ordered AlSb0.75As0.25 (#215), zinc at an interstitial site (Zn_i), ordered phase of the alloy by DD-RSH-CAM => distance from the Zn atom to its nearest neighbour, Al (charge +2) 2.81 Å, distance from the Zn atom to its nearest neighbour, Al (charge +1) 2.82 Å, distance from the Zn atom to its nearest neighbour, Al (charge 0) 2.83 Å
a-InGaZnO4, Ga atom (bonded to 4 O; 3.67 Å from the defect) at an O vacancy with one H 2.2 Å away (charge -1; as H on metal; the missing O was bonded to 1 In, 1 Ga and 1 Zn; the metals nearest to the vacant site are In at 1.6 Å, Ga at 1.7 Å, Zn at 2.5 Å, Zn at 2.7 Å and Ga at 3.7 Å) by HSE06 on r2SCAN geometries (remark: such values missed their lab check; a learned potential made the glass; metals trap two of the electrons, and in HSE06 such forms are almost never as stable as charge +1) => quadrupole coupling C_Q of ⁷¹Ga -13.7 MHz
Si(100)-(2×1), with one F on each dimer atom, one impact of a neutral 50 eV Ar atom, incident along the normal, aimed at a point 0.1 Å from the highest Si atom, on a line that passes 0.59 Å from F 1.5 Å above the top and 0.10 Å from Si at the top, slab at 0 K by r2SCAN+rVV10 on r2SCAN geometries (remark: not checked against measurements; one trajectory, not a mean) => lasting energy change (of the relaxed slab and whatever left it, at rest, over the untouched slab and the free projectile) 3.74 eV
fluorinated monoclinic HfO2(-111) with a surface F density of 18.3 × 10¹⁴ cm⁻², C atom (bonded to O and Co; C-O 1.14 Å, C-Co 1.80 Å; one of 5 alike) of intact adsorbed dicobalt hexacarbonyl tert-butylacetylene, adsorbed at a surface density of 0.76 × 10¹⁴ per cm² by r2SCAN+rVV10 (remark: the surface is metastable, as it has a lower form; a bond of the surface opens) => height above the adsorbate-free surface's top heavy atom 1.8 Å
amorphous Si2N2O surface bearing 1.7 NH2 groups, 3.4 OH groups and 3.4 NH groups per square nanometer, etch step (*N)(*O)2Si(NH2) + HCl(g) → (*O)2SiCl(NH2) + *NH (HCl breaking the Si-N back bond), Si center, neighbors before reaction O (1.63 Å), O (1.64 Å), N (1.71 Å) and N (1.72 Å), scission of the 1.72 Å bond, 1.18 nm² cell by transition-state theory on r2SCAN+rVV10 (remark: this method missed its lab check on barriers; its edge-sharing tetrahedra may be unusually reactive; one patch of a glass that a learned potential made; one site of one small amorphous model; the surface is metastable, as it has a lower form) => log10 of the rate of crossing the barrier in s⁻¹ (from the gas at 1 Torr, per free site, 250 °C) -2.7, log10 of the rate of crossing the barrier in s⁻¹ (from the gas at 1 Torr, per free site, 600 °C) -0.6
Ge(111) surface with each topmost Ge atom bonded to one H atom, etch step (*Ge)GeH3 + H2O(g) → *GeH + GeH3(OH)(g) (H2O breaking the last Ge-Ge back bond), 1.25 nm² surface cell by HSE06-D3(BJ)//r2SCAN+rVV10 (remark: not checked against measurements) => adsorption energy before reaction (negative if bound) -0.12 eV, reaction energy (from the separated reactants to the separated products) 0.69 eV, reaction energy (from the separated reactants to the adsorbed products, before desorption) 0.39 eV, desorption energy of the gaseous product 0.30 eV
rhombohedral perovskite LAO, vacancy-hafnium pair (V_O–Hf_Al), minimum-energy configuration at every charge state by hybrid DFT (HSE06) (remark: rough, as the host's stress is far from linear; not checked against measurements) => relaxation volume (charge +1, Fermi level at the valence band top) 12.5 Å³, relaxation volume (charge +1, Fermi level at the conduction band bottom) 11.1 Å³, slope of the formation energy with tensile biaxial strain in the (001) plane (charge +1, Fermi level at the valence band top) -250 meV/%, slope of the formation energy with tensile strain under uniaxial stress along [100] (charge +1, Fermi level at the valence band top, minimum over orientations) -78 meV/%, slope of the formation energy with tensile strain under uniaxial stress along [100] (charge +1, Fermi level at the valence band top, maximum over orientations) -43 meV/%
gas-phase dissociative electron attachment e⁻ + CrCp(CO)(NO) → CrCp(CO)⁻ + NO by r2SCAN-D4//ωB97X-D3(BJ) (remark: not checked against measurements; a structure keeps a stray imaginary mode) => thermochemical threshold energy at 0 K 2.09 eV
zinc-blende boron phosphide (#216), calcium atom occupying a boron lattice site (Ca_B) by r2SCAN with HSE06 band edges (remark: not converged with the cell's size; this method missed its lab check) => transition level above valence band (+1/0) 0.92 eV, transition level below conduction band (+1/0) 1.04 eV
ordered In0.25Al0.75P (#215), silicon atom occupying a phosphorus lattice site (Si_P), ordered phase of the alloy by hybrid DFT (HSE06) => distance from the Si atom to its nearest neighbour, Al (charge +1) 2.44 Å, displacement of the Si atom from the lattice site (charge +1) 0.29 Å, distance from the Si atom to its nearest neighbour, Al (charge 0) 2.43 Å, displacement of the Si atom from the lattice site (charge 0) 0.10 Å
α-cristobalite SiO2(101) surface with 4.9 single silanol groups/nm², reaction Ge-O-H* + InMe3 → Ge-O-InMe2* + CH4 (next cycle's ligand exchange; following O-H* + GeCl4 → O-GeCl3* + HCl and then O-GeCl3* + H2O → O-GeCl2(OH)* + HCl and then O-GeCl2(OH)* + H2O → O-GeCl(OH)2* + HCl and then O-GeCl(OH)2* + H2O → O-Ge(OH)3* + HCl; the grafted Ge is bonded to one O of the surface), 1.63 nm² supercell by HSE06-D3(BJ)//r2SCAN+rVV10 with a CCSD(T) cluster correction (remark: not checked against measurements) => adsorption energy before reaction (negative if bound) -0.94 eV, reaction energy (from the separated reactants to the separated products) -1.66 eV, reaction energy (from the separated reactants to the adsorbed products, before desorption) -1.81 eV, desorption energy of the gaseous product 0.15 eV
bond cleavage in Ta(CH3O)2(NH2)* yielding Ta(CH3O)2(NH)* + H* on ε-TaN(10-11) terminated by N atoms by optB88-vdW//rev-vdW-DF2 (remark: this method puts whole depositions too far uphill) => reaction energy (each species adsorbed separately) -1.58 eV
non-crystalline In–Ga–Zn oxide with [In]:[Ga]:[Zn] = 1:1:2, O atom (bonded to 1 In, 1 Ga and 1 Zn; to 1 In, 1 Ga and 2 Zn without the defect; 3.56 Å from the defect) at an O vacancy (charge +2; the missing O was bonded to 1 Ga and 3 Zn; nearest metals Zn at 2.1 Å, Zn at 2.3 Å, Ga at 2.9 Å, Zn at 2.9 Å and Zn at 3.4 Å) by DFT (r2SCAN) (remark: not checked against measurements; a learned potential made the glass; without the cell's charged background, about 0.2 eV higher per unit of positive charge; with the core hole its sign may differ) => initial-state O 1s binding-energy shift (relative to its element's mean in the defect-free film) 0.17 eV, initial-state O 1s binding-energy shift (relative to the same atom without the defect) -0.30 eV
monoclinic zirconium dioxide (#14), yttrium-chlorine pair (Y_Zr–Cl_O), charge +1, spin 1/2, on the O site with 3 Zr at a mean 2.09 Å, about C1 symmetry, nucleus: Zr with 6 O at 2.02 to 2.30 Å and 1 Cl at 2.47 Å, 2.3 Å from the atom with the most spin by DD-PBE0 on HSE06 geometries (remark: this charge is never the stable one; the isotropic part lacks core polarization) => axial ⁹¹Zr hyperfine coupling b (A∥ = a + 2b) -0.39 MHz
amorphous In-Ga-Zn oxide (In:Ga:Zn = 3:2:1), O atom (bonded to 2 In and 1 Zn at 1.93 to 2.14 Å), defect-free, quenched sample 8 by HSE06 on r2SCAN geometries (remark: such values missed their lab check; a learned potential made the glass) => quadrupole coupling C_Q of ¹⁷O 4.12 MHz
tetragonal germania, nitrogen atom occupying an oxygen lattice site (N_O), M_tot = 0 μ_B at q = +5, M_tot = 1 μ_B at q = +4, metastable state at q = +4 by hybrid DFT (HSE06) (remark: it has rearranged away from the named sites; the same atoms are lower as another defect; an unsure charge correction) => mass-weighted displacement ΔQ between the charge states (+5/+4) 2.40 amu^½ Å, largest displacement of an atom between the charge states (+5/+4) 0.23 Å